Simulation summary

formula; symmetry; case; method; remark; result; experiment
the gas-phase ion-pair formation e⁻ + PtMe3(OH) → PtMe2(OH)⁻ + CH3⁺ + e⁻; -; -; PBE0-D3(BJ)//ωB97X-D3(BJ); not checked against measurements; thermodynamic threshold (T = 0 K) 9.93 eV; -
VAl3; I4/mmm; (213) surface, outer planes as cut: Al/Al/Al/V at depths of 0.0/0.4/0.7/1.1 Å, axes: 3.8 × 3.8 × 8.3 Å; RPBE//rev-vdW-DF2; not checked against measurements; work function Φ 4.34 eV; -
amorphous Al2O3 with 7.2×10¹⁴ F atoms/cm²; -; reaction AlI* + 2 F* → Al vacancy + AlF2I(g) at a top Al atom (originally bonded to 2 O and 2 F), 1.11 nm² supercell; r²SCAN+rVV10; "not checked against measurements; one patch of a glass that a learned potential made; the surface is metastable, as it has a lower form"; energy cost of releasing the etch product from the surface into the gas phase 3.27 eV; -
TiO2:Al (rutile, 4 Al_Ti + 2 V_O in 8 f.u.); -; most stable arrangement identified, P1 cell fully relaxed at 0 GPa; HSE06 on r²SCAN+rVV10 geometries; "not checked against measurements; the rutile cell is probably only metastable"; calculated E_gap 4.12 eV; -
gaseous AlC3Cl2H9OSi in the saturated vapor over solid Al2(OSiMe3)2Cl4; -; 2 formula units per primitive cell of the P21/c molecular crystal; r²SCAN-D4//rev-vdW-DF2; "the same calculation in rev-vdW-DF2 missed its lab check on differences between like compounds; melting and decomposition are ignored; this method overstates metal-organics' vapor pressures, on average over tenfold"; equilibrium mole fraction at the temperature corresponding to a vapor pressure of 1 mmHg 5e-17; -
elementary step CH3CCHCCH3* + * → CH3CCHCCH2* + H* on RuAl(100) with Al termination; -; -; rev-vdW-DF2; -; "carbon-hydrogen distance in the activated complex (bond being broken) 1.81 angstrom; ν‡ (magnitude of the imaginary frequency, fixed slab) 756 1/cm; net Bader charge of the adsorbate at the transition state -2.40 e; ZPE correction to the forward barrier -0.15 eV"; -
polar orthorhombic (Pca21) HfO2 with Ca on 3.12% of the cation sites and compensating vacancies on 1.56% of the O sites; -; (111) film at +3% biaxial strain, one quasi-random Hf31CaO63 cell, uniform polarization reversal with the polar and spacer layers swapping roles; r²SCAN+rVV10; -; "average displacement of the anions with respect to the cations 0.469 angstrom; average dynamical charge per anion along the switching path -1.93 e"; -
Al3Ti intermetallic; I4/mmm; random substitution of titanium by aluminum, D0_22 phase, defects on 12% of Ti sites, or 3.1 per 100 total sites; PBEsol; -; "d_min(Ti–Ti) 3.76 angstrom; smallest separation between any titanium atom and its nearest aluminum neighbour 2.67 angstrom; d_min(Al–Al) 2.68 angstrom"; -
the reaction CH2C(O)CHCCHC* + O* → CHC(O)CHCCHC* + OH* on Ru(0001); -; -; r²SCAN+rVV10//rev-vdW-DF2; not checked against measurements; ΔrE for separately adsorbed species 1.00 eV; -
amorphous indium gallium zinc oxide (In:Ga:Zn = 5:1:3 in atomic ratio) with interstitial oxygen; -; at a site where it rests at charge 0 as a peroxide ion, with O bonded to Ga at 1.92 Å, In at 2.46 Å, In at 2.61 Å, and O bonded to Zn at 2.11 Å, In at 2.15 Å; HSE06 (relaxed in HSE06); "a learned potential made the glass; not checked against measurements, and a related check on crystals missed; one site in one model"; "E_CBM - E(0/-) 0.59 eV; E_CBM - E(-/2-) 0.99 eV; E(0/2-) - E_VBM 1.32 eV; E(0/-) - E_VBM 1.52 eV; E(-/2-) - E_VBM 1.13 eV"; -
dissociation step *SiH3SiH → *SiH3 + *SiH on the (111) facet of NiSi terminated by both Ni and Si; -; -; r²SCAN+rVV10//rev-vdW-DF2; not checked against measurements; ΔrE for separately adsorbed species -1.26 eV; -
amorphous oxide of In and Zn in the atomic ratio 1:3; -; "Zn atom (bonded to 4 O; 3.16 Å from the defect) at an O vacancy holding one H (charge +1; as H on metal; the missing O was bonded to 1 In and 3 Zn; nearest metals Zn at 1.9 Å, In at 2.1 Å, Zn at 2.3 Å, Zn at 2.8 Å and Zn at 3.2 Å)"; HSE06 on r²SCAN geometries; "such values missed their lab check; a learned potential made the glass; the sign means little, as η is near 1"; ⁶⁷Zn NMR quadrupolar coupling parameter C_Q 22.5 MHz; -
LuAu2 intermetallic; I4/mmm; -; r2SCAN; -; "lattice parameter along the a axis 3.650 angstrom; c-axis lattice parameter 8.907 angstrom"; a = 3.623, c = 8.875 Å (MoSi2 type)
m-HfO2; -; Cu(Hf) defect, charge 0, spin 1/2, about C1 symmetry, nucleus: Cu with 4 O at 1.81 to 1.89 Å, part of the defect, 3.06 Å from the atom with the most spin; PBEsol on HSE06 geometries; "not checked against measurements; a lower, rearranged state exists"; CQ(⁶³Cu) 75.1 MHz; -
amorphous phase of In-Ga-Zn-O with 1:3:6 cation stoichiometry; -; "Ga atom (bonded to 4 O; 3.69 Å from the defect) at an O vacancy holding one H (charge +1; as H on metal; the missing O was bonded to 1 Ga and 2 Zn; nearest metals Ga at 1.8 Å, Zn at 1.9 Å, Zn at 2.3 Å, Zn at 2.6 Å and Ga at 3.3 Å)"; r2SCAN; "not checked against measurements; a learned potential made the glass; without the cell's charged background, about 0.2 eV higher per unit of positive charge; with the core hole its sign may differ"; "ΔEB(Ga 1s, initial state) with respect to the pristine-film Ga average -0.29 eV; initial-state Ga 1s core-level shift (CLS) from the same atom's binding energy in the pristine structure 0.17 eV"; -
monoclinic ZrO2; P21/c; Cr on Zr's site, net spin 2 μB at charge 0 and 3 μB at charge -1; DD-r²SCAN; "the host also self-traps holes; such barriers missed their lab check, and real ones can be far lower"; "Eb,p (classical, CC diagram, q = -1 before capture) 0.12 eV; Marcus barrier for hole capture in charge state -1 0.04 eV"; -
Ni(CO)4 on the bare NiAl(110) surface; -; adsorbed without dissociation, 1.08/nm²; r²SCAN+rVV10; "partly dissociated, with a bond stretched by over 18%; at best metastable, as a reacted form is lower in r2SCAN+rVV10"; "E_def,surf 0.68 eV; adsorbate preparation energy 2.33 eV; adsorbate-surface interaction energy E_int at the adsorbed geometry -5.06 eV; non-local dispersion part of the adsorption energy -0.57 eV"; -
electron-induced dipolar dissociation (DD) of an isolated P(SH) molecule into P⁺ and [SH]⁻; -; -; r²SCAN-D4//ωB97X-D3(BJ); "not checked against measurements; a ground state's spin is unsure"; thermodynamic threshold (T = 0 K) 11.26 eV; -
pristine Cu(111); -; "reaction Ru(tmm)(CO)3 → Ru(tmm)(CO)2* + CO* (Ru(tmm)(CO)3 = tricarbonyl(trimethylenemethane)ruthenium) at a full inhibitor layer of acetylacetone (enol) (bound by Hacac → C5H7O2* + ½ H2; 2.7 per nm²), less one molecule per cell,, surface cell area 1.48 nm²"; optB88-vdW//r²SCAN+rVV10; "not checked against measurements; an unconfirmed saddle; the inhibitors move aside, over an unknown barrier"; "apparent barrier (transition state vs. separated reactants) -0.05 eV; ΔE‡ (from the adsorbed state) 0.53 eV; change in transition-state energy due to the inhibitor (inhibited − uninhibited, most favorable site on each) -0.01 eV"; -
Si-terminated fluorite NiSi2(100) with a flat, clean surface; -; primitive surface unit cell; LAK + Boltzmann transport; the same calculation in r2SCAN missed its lab check on pure metals; "diffusivity of surface scattering, 1 - p (0 if perfectly specular) 0.085; Δρ·d per surface, thick-film limit 1.80 μΩ cm nm; pre-relaxation diffuseness 1 - p of electron scattering (0 if perfectly specular) 0.101; surface-scattering contribution to the resistivity–thickness product per surface, thick-film limit, for fully diffuse scattering (p = 0) 21.13 μΩ cm nm"; -
reaction 1/2 IrSi(s) + Ir(EtCp)(cod)(g) → 1/2 Ir3Si(s) + 39/4 C(s) + 21/4 CH4(g); -; cod: 1,5-cyclooctadiene; rev-vdW-DF2; this method missed its lab check, putting depositions too far uphill; "electronic energy change of the reaction, ΔE -5.85 eV; reaction Gibbs energy at 200 °C with all gaseous species at partial pressures of 1 bar -8.90 eV; reaction Gibbs energy at 300 °C with all gaseous species at partial pressures of 1 bar -9.46 eV; reaction Gibbs energy at 400 °C with all gaseous species at partial pressures of 1 bar -10.01 eV"; -
SiC; F-43m; Al_C at the ISF on the (111) plane, q = -1; r²SCAN (VASP); "not checked against measurements; uncertain by about 0.01 eV from the potential step across the fault"; "dopant segregation energy at the site closest to the fault plane, taken from the side of the polar fault with the lower dopant energy, negative values meaning segregation is favored 0.128 eV; dopant segregation energy at the most favorable site near the fault, taken from the side of the polar fault with the lower dopant energy, negative values meaning segregation is favored 0.000 eV"; -
reaction Sc(MeCp)2* + H* → Sc(MeCp)* + MeCpH* on Al/Sc-terminated Al3Sc(111); -; MeCpH: 1-methylcyclopentadiene; RPBE//rev-vdW-DF2; "the surface itself rearranges; only an estimate, as no saddle converged"; Ea relative to separately adsorbed reactants 1.33 eV; -
non-crystalline SiBCN with 8 atom % H (represented by Si28B24N54C8H10); -; reaction Si-C + H2O → Si-OH + H-C of one molecule with one Si-C bond, attack on Si bonded to 3 N and 1 C, cleaving one 1.93 Å bond to C that carries 2 B and 2 Si, at 95°, 112° and 129° to that bond, site chosen for low TS energy; r²SCAN on r²SCAN+rVV10 geometries; "the same calculation in r2SCAN+rVV10 missed its lab check on reaction energies; the glass is a bond-switching model; this glass's gap and easiest reactions may be those of defects"; net reaction energy E_rxn (reference: molecule in vacuum and empty glass matrix, negative values favorable) -1.14 eV; -